When the Ti_Hf-H_i complex in baddeleyite-type hafnium dioxide (total magnetic moment 0 μB for q = +1 and 1 μB for q = 0, metastable configuration at q = +1) is calculated with HSE06 (remark: such energies were too low in their lab check), the vertical emission energy for radiative capture of an electron by the defect in charge state +1 is 1.37 eV and the vertical electron photoionization energy of the defect in charge state 0 is 3.45 eV.

When the C_O defect in ordered Hf0.5Zr0.5O2 (space group Pc) (O position, neighbour shell 2 Hf + 2 Zr averaging 2.19 Å, spin moment 1 μB at q = -1, 0 μB at q = -2) is calculated with HISS (remark: one charge is never the lowest (negative U); the host also self-traps holes; such values missed their lab check), the classical (Franck-Condon) emission energy for radiative hole capture at charge -2 is 2.54 eV and the optical ionization energy (vertical) for hole detrapping from charge -1 is 4.75 eV.

When Ge on Si's site next to interstitial N in diamond cubic Si (space group Fd-3m) (net spin 0 μB at charge +1 and 1 μB at charge 0) is calculated with HISS (remark: such values missed their lab check), the vertical emission energy for radiative capture of an electron by the defect in charge state +1 is 0.63 eV, the vertical electron photoionization energy of the defect in charge state 0 is 0.94 eV, the classical (Franck-Condon) emission energy for radiative hole capture at charge 0 is 0.48 eV and the optical ionization energy (vertical) for hole detrapping from charge +1 is 0.79 eV.

We ran r2SCAN on the Mg_Si-C_i complex in 4H-carborundum (at the k site of the Si sublattice, magnetization 0 μB (charge state +2) and 1 μB (charge state +1), metastable geometry in charge state +2) (remark: it has rearranged away from the named sites; the same atoms are lower as another defect; such energies were too low in their lab check) and found that its vertical emission energy for radiative capture of an electron by the defect in charge state +2 is 2.09 eV and its optical ionization energy (vertical) for hole detrapping from charge +2 is 0.52 eV.

When As on O's site in α-Al2O3 (space group R-3c) (net spin 0 μB at charge +1 and 1 μB at charge 0) is calculated with DD-r2SCAN (remark: a lower electronic state was found; such values missed their lab check), the vertical emission energy for radiative capture of an electron by the defect in charge state +1 is 2.63 eV, the vertical electron photoionization energy of the defect in charge state 0 is 7.18 eV, the classical (Franck-Condon) emission energy for radiative hole capture at charge 0 is 2.97 eV and the optical ionization energy (vertical) for hole detrapping from charge +1 is 7.52 eV.